## CaRuRhAs2 [I-4m2], 99Ru Mössbauer spectrum
DFT-r2SCAN results
Ru isomer shift δ (vs. Ru metal): -0.56 mm/s
Ru quadrupole interaction eQV_zz: 0.00 mm/s
electric field gradient Vzz at Ru: -0.04 ×10²¹ V/m²
(Vxx − Vyy)/Vzz at the Ru site: 0.00

## TiFeRuRh [F-43m], 99Ru Mössbauer spectrum
DFT-r2SCAN results
Ru isomer shift δ (vs. Ru metal): -0.17 mm/s
Ru quadrupole interaction eQV_zz: 0.00 mm/s

## RuAu5Zn6 [Cmmm], 99Ru Mössbauer spectrum
DFT-r2SCAN results
Ru isomer shift δ (vs. Ru metal): -0.71 mm/s
Ru quadrupole interaction eQV_zz: 0.26 mm/s
electric field gradient Vzz at Ru: 3.36 ×10²¹ V/m²
(Vxx − Vyy)/Vzz at the Ru site: 0.84

## Ru2Rh5Pt5 [C2/m], 99Ru Mössbauer spectrum
DFT-r2SCAN results
Ru isomer shift δ (vs. Ru metal): -0.26 mm/s
Ru quadrupole interaction eQV_zz: 0.10 mm/s
electric field gradient Vzz at Ru: 1.30 ×10²¹ V/m²
(Vxx − Vyy)/Vzz at the Ru site: 0.98

## Ba6Ru2ON6 [R-3], 99Ru Mössbauer spectrum
DFT-r2SCAN results
Ru isomer shift δ (vs. Ru metal): 0.54 mm/s
Ru quadrupole interaction eQV_zz: 0.38 mm/s
electric field gradient Vzz at Ru: 4.91 ×10²¹ V/m²
(Vxx − Vyy)/Vzz at the Ru site: 0.00

## YRuIrGa2 [I-4m2], 99Ru Mössbauer spectrum
DFT-r2SCAN results
Ru isomer shift δ (vs. Ru metal): -0.45 mm/s
Ru quadrupole interaction eQV_zz: 0.60 mm/s
electric field gradient Vzz at Ru: 7.71 ×10²¹ V/m²
(Vxx − Vyy)/Vzz at the Ru site: 0.00

## Ba4RuRe2O12 [R-3m], 99Ru Mössbauer spectrum
DFT-r2SCAN results
Ru isomer shift δ (vs. Ru metal): -0.71 mm/s
Ru quadrupole interaction eQV_zz: -0.02 mm/s
electric field gradient Vzz at Ru: -0.22 ×10²¹ V/m²
(Vxx − Vyy)/Vzz at the Ru site: 0.00

## Ce4RuAt5 [C2/m], 99Ru Mössbauer spectrum
r²SCAN+rVV10 results
Ru isomer shift δ (vs. Ru metal): 0.57 mm/s
Ru quadrupole interaction eQV_zz: 1.10 mm/s
electric field gradient Vzz at Ru: 14.2 ×10²¹ V/m²
(Vxx − Vyy)/Vzz at the Ru site: 0.31

## Ba2Ru2Ga5 [P4/mmm], 99Ru Mössbauer spectrum
DFT-r2SCAN results
Ru isomer shift δ (vs. Ru metal): -0.24 mm/s
Ru quadrupole interaction eQV_zz: 0.17 mm/s
electric field gradient Vzz at Ru: 2.19 ×10²¹ V/m²
(Vxx − Vyy)/Vzz at the Ru site: 0.00

## CuRuO4 [I41/a], 99Ru Mössbauer spectrum
r²SCAN+rVV10 results
Ru isomer shift δ (vs. Ru metal): 0.55 mm/s
Ru quadrupole interaction eQV_zz: -0.35 mm/s
electric field gradient Vzz at Ru: -4.48 ×10²¹ V/m²
(Vxx − Vyy)/Vzz at the Ru site: 0.00

## MnRuIr2 [I4/mmm], 99Ru Mössbauer spectrum
DFT-r2SCAN results
Ru isomer shift δ (vs. Ru metal): -0.14 mm/s
Ru quadrupole interaction eQV_zz: 0.02 mm/s
electric field gradient Vzz at Ru: 0.21 ×10²¹ V/m²
(Vxx − Vyy)/Vzz at the Ru site: 0.00

## Zr2TaRu [Imm2], 99Ru Mössbauer spectrum
DFT-r2SCAN results
Ru isomer shift δ (vs. Ru metal): 0.01 mm/s
Ru quadrupole interaction eQV_zz: 0.15 mm/s
electric field gradient Vzz at Ru: 1.97 ×10²¹ V/m²
(Vxx − Vyy)/Vzz at the Ru site: 0.09

## NbMoRu [P4/nmm], 99Ru Mössbauer spectrum
DFT-r2SCAN results
Ru isomer shift δ (vs. Ru metal): -0.11 mm/s
Ru quadrupole interaction eQV_zz: -0.09 mm/s
electric field gradient Vzz at Ru: -1.14 ×10²¹ V/m²
(Vxx − Vyy)/Vzz at the Ru site: 0.00

## La2RuIr3Ge4 [P-4m2], 99Ru Mössbauer spectrum
DFT-r2SCAN results
Ru isomer shift δ (vs. Ru metal): -0.47 mm/s
Ru quadrupole interaction eQV_zz: 0.35 mm/s
electric field gradient Vzz at Ru: 4.49 ×10²¹ V/m²
(Vxx − Vyy)/Vzz at the Ru site: 0.00

## Ca2MgRuO6 [P21/c], 99Ru Mössbauer spectrum
DFT-r2SCAN results
Ru isomer shift δ (vs. Ru metal): 0.32 mm/s
Ru quadrupole interaction eQV_zz: -0.34 mm/s
electric field gradient Vzz at Ru: -4.36 ×10²¹ V/m²
(Vxx − Vyy)/Vzz at the Ru site: 0.59

## ScRuRhIn [F-43m], 99Ru Mössbauer spectrum
DFT-r2SCAN results
Ru isomer shift δ (vs. Ru metal): -0.57 mm/s
Ru quadrupole interaction eQV_zz: 0.00 mm/s

## Ru(NH3)4(HSO3)2 [P21/c], 99Ru Mössbauer spectrum
r²SCAN+rVV10 results
Ru isomer shift δ (vs. Ru metal): -0.49 mm/s
Ru quadrupole interaction eQV_zz: -0.13 mm/s
electric field gradient Vzz at Ru: -1.65 ×10²¹ V/m²
(Vxx − Vyy)/Vzz at the Ru site: 0.58

## TaMnRuSn [F-43m], 99Ru Mössbauer spectrum
DFT-r2SCAN results
Ru isomer shift δ (vs. Ru metal): -0.36 mm/s
Ru quadrupole interaction eQV_zz: 0.00 mm/s

## NdRuAsO [P4/nmm], 99Ru Mössbauer spectrum
DFT-r2SCAN results
Ru isomer shift δ (vs. Ru metal): -0.49 mm/s
Ru quadrupole interaction eQV_zz: 0.33 mm/s
electric field gradient Vzz at Ru: 4.27 ×10²¹ V/m²
(Vxx − Vyy)/Vzz at the Ru site: 0.00

## Y2Ru2In [P4/mbm], 99Ru Mössbauer spectrum
DFT-r2SCAN results
Ru isomer shift δ (vs. Ru metal): -0.10 mm/s
Ru quadrupole interaction eQV_zz: -0.53 mm/s
electric field gradient Vzz at Ru: -6.78 ×10²¹ V/m²
(Vxx − Vyy)/Vzz at the Ru site: 0.71

## TiRuOsGe [F-43m], 99Ru Mössbauer spectrum
DFT-r2SCAN results
Ru isomer shift δ (vs. Ru metal): -0.50 mm/s
Ru quadrupole interaction eQV_zz: 0.00 mm/s

## Ba3ZnRuIrO9 [P-3m1], 99Ru Mössbauer spectrum
DFT-r2SCAN results
Ru isomer shift δ (vs. Ru metal): 0.00 mm/s
Ru quadrupole interaction eQV_zz: -0.06 mm/s
electric field gradient Vzz at Ru: -0.73 ×10²¹ V/m²
(Vxx − Vyy)/Vzz at the Ru site: 0.45

## LaRuGeSi2 [I4mm], 99Ru Mössbauer spectrum
DFT-r2SCAN results
Ru isomer shift δ (vs. Ru metal): -0.19 mm/s
Ru quadrupole interaction eQV_zz: -0.13 mm/s
electric field gradient Vzz at Ru: -1.73 ×10²¹ V/m²
(Vxx − Vyy)/Vzz at the Ru site: 0.00

## Ta5Ru [C2/m], 99Ru Mössbauer spectrum
DFT-r2SCAN results
Ru isomer shift δ (vs. Ru metal): -0.01 mm/s
Ru quadrupole interaction eQV_zz: 0.60 mm/s
electric field gradient Vzz at Ru: 7.78 ×10²¹ V/m²
(Vxx − Vyy)/Vzz at the Ru site: 0.49

## Sr2RuN3 [C2/c], 99Ru Mössbauer spectrum
DFT-r2SCAN results
Ru isomer shift δ (vs. Ru metal): 0.19 mm/s
Ru quadrupole interaction eQV_zz: 0.73 mm/s
electric field gradient Vzz at Ru: 9.44 ×10²¹ V/m²
(Vxx − Vyy)/Vzz at the Ru site: 0.70

## TaMnRuPt [Pmmm], 99Ru Mössbauer spectrum
DFT-r2SCAN results
Ru isomer shift δ (vs. Ru metal): -0.16 mm/s

## CaRu2Zn2B [P4/mmm], 99Ru Mössbauer spectrum
DFT-r2SCAN results
Ru isomer shift δ (vs. Ru metal): -0.34 mm/s
Ru quadrupole interaction eQV_zz: 1.04 mm/s
electric field gradient Vzz at Ru: 13.4 ×10²¹ V/m²
(Vxx − Vyy)/Vzz at the Ru site: 0.56

## NaLi2RuH5 [Immm], 99Ru Mössbauer spectrum
DFT-r2SCAN results
Ru isomer shift δ (vs. Ru metal): -0.40 mm/s
Ru quadrupole interaction eQV_zz: 1.10 mm/s
electric field gradient Vzz at Ru: 14.2 ×10²¹ V/m²
(Vxx − Vyy)/Vzz at the Ru site: 0.48

## TiTaWRu [P4mm], 99Ru Mössbauer spectrum
DFT-r2SCAN results
Ru isomer shift δ (vs. Ru metal): -0.02 mm/s
Ru quadrupole interaction eQV_zz: -0.39 mm/s
electric field gradient Vzz at Ru: -5.06 ×10²¹ V/m²
(Vxx − Vyy)/Vzz at the Ru site: 0.00

## Y2Ni3Ru [R-3m], 99Ru Mössbauer spectrum
DFT-r2SCAN results
Ru isomer shift δ (vs. Ru metal): 0.10 mm/s
Ru quadrupole interaction eQV_zz: -0.55 mm/s
electric field gradient Vzz at Ru: -7.13 ×10²¹ V/m²
(Vxx − Vyy)/Vzz at the Ru site: 0.00

## MnFeRuSi [F-43m], 99Ru Mössbauer spectrum
DFT-r2SCAN results
Ru isomer shift δ (vs. Ru metal): -0.19 mm/s
Ru quadrupole interaction eQV_zz: -0.04 mm/s
electric field gradient Vzz at Ru: -0.50 ×10²¹ V/m²
(Vxx − Vyy)/Vzz at the Ru site: 0.00

## Y3RuRh2 [P4/mmm], 99Ru Mössbauer spectrum
DFT-r2SCAN results
Ru isomer shift δ (vs. Ru metal): -0.18 mm/s
Ru quadrupole interaction eQV_zz: 0.19 mm/s
electric field gradient Vzz at Ru: 2.48 ×10²¹ V/m²
(Vxx − Vyy)/Vzz at the Ru site: 0.00